Simulation summary

When an N atom (bonded to 2 C and Si, and to Hf of the surface) of intact adsorbed SiH2(NMe2)2 on a-HfO2 (6.7 OH/nm²) (surface concentration Γ = 0.84 nm⁻²) is calculated with PBEsol ΔSCF on r2SCAN+rVV10 geometries (remark: its lab check passed, but had no case like this; one small patch, and a learned potential made the glass), the N 1s core-level binding energy (CLBE, from the surface's pre-adsorption vacuum level, aligned to one measured peak) is 403.60 eV. When an N atom (in H8NSi3; bonded to 3 Si) of the adsorbed product of the step N-H* + SiH3(NSi2H6) → N-SiH2(NSi2H6)* + H2 on β-Si3N4 (0001) with surface densities of 6.0 nm⁻² for NH2 and 6.0 nm⁻² for NH (surface concentration Γ = 0.67 nm⁻²) is calculated with r2SCAN ΔSCF on r2SCAN+rVV10 geometries (remark: its lab check passed, but had no case like this; the product may have lower forms), the N 1s core-level binding energy (CLBE, from the surface's pre-adsorption vacuum level, aligned to one measured peak) is 402.26 eV, the N 1s relative binding energy (substrate line set to zero) is 1.84 eV, the initial-state contribution to the N 1s core-level shift relative to the substrate peak is 1.31 eV and the final-state contribution to the N 1s core-level shift relative to the substrate peak is 0.53 eV.